Formula; Space group; Functional; Result
BaPdTe; P63/mmc; r2SCAN+rVV10; "stiffness coefficient c11 113 GPa; stiffness coefficient c12 59.8 GPa; stiffness coefficient c13 30.9 GPa; stiffness coefficient c33 74.3 GPa; stiffness coefficient c44 28.4 GPa"
CaNi2(PO4)2; R-3; r2SCAN+U; "stiffness coefficient c11 223 GPa; stiffness coefficient c12 94.9 GPa; stiffness coefficient c13 51.9 GPa; stiffness coefficient c33 90.6 GPa; stiffness coefficient c44 48.6 GPa; stiffness coefficient c14 1.8 GPa"
Ba6RhPd2Ag; R3; r2SCAN meta-GGA; "stiffness coefficient c11 29.9 GPa; stiffness coefficient c12 14.7 GPa; stiffness coefficient c13 13.5 GPa; stiffness coefficient c33 29.4 GPa; stiffness coefficient c44 10.8 GPa; stiffness coefficient c14 -0.6 GPa"
RhPtCuZn; F-43m; r2SCAN meta-GGA; "stiffness coefficient c11 236 GPa; stiffness coefficient c12 191 GPa; stiffness coefficient c44 118 GPa"
RhPd4Zn5; P4/mmm; r2SCAN meta-GGA; "stiffness coefficient c11 183 GPa; stiffness coefficient c12 178 GPa; stiffness coefficient c13 137 GPa; stiffness coefficient c33 238 GPa; stiffness coefficient c44 86.1 GPa; stiffness coefficient c66 96.4 GPa"
Hg2TeBr3; P21/c; r2SCAN+rVV10; "stiffness coefficient c11 31.4 GPa; stiffness coefficient c12 17.3 GPa; stiffness coefficient c13 13.1 GPa; stiffness coefficient c22 43.9 GPa; stiffness coefficient c23 17.5 GPa; stiffness coefficient c33 29.8 GPa"
MoNiP2; P63/mmc; r2SCAN meta-GGA; "stiffness coefficient c11 319 GPa; stiffness coefficient c12 132 GPa; stiffness coefficient c13 132 GPa; stiffness coefficient c33 370 GPa; stiffness coefficient c44 150 GPa"
MnSn2TeO8; Cmmm; r2SCAN+U; "stiffness coefficient c11 369 GPa; stiffness coefficient c12 20.5 GPa; stiffness coefficient c13 137 GPa; stiffness coefficient c22 381 GPa; stiffness coefficient c23 125 GPa; stiffness coefficient c33 381 GPa"
Hg2P2O7·2H2O; P-1; r2SCAN meta-GGA; "stiffness coefficient c45 0.0 GPa; stiffness coefficient c46 0.0 GPa; stiffness coefficient c56 3.3 GPa"
ScOCl; Pmmn; r2SCAN+rVV10; "stiffness coefficient c44 10.6 GPa; stiffness coefficient c55 15.0 GPa; stiffness coefficient c66 62.0 GPa"
La2CoP; Amm2; r2SCAN meta-GGA; "stiffness coefficient c11 98.5 GPa; stiffness coefficient c12 49.9 GPa; stiffness coefficient c13 32.9 GPa; stiffness coefficient c22 105 GPa; stiffness coefficient c23 40.2 GPa; stiffness coefficient c33 70.5 GPa"
LaCoB3O7; Cmme; r2SCAN+U; "stiffness coefficient c11 369 GPa; stiffness coefficient c12 133 GPa; stiffness coefficient c13 96.4 GPa; stiffness coefficient c22 438 GPa; stiffness coefficient c23 109 GPa; stiffness coefficient c33 366 GPa"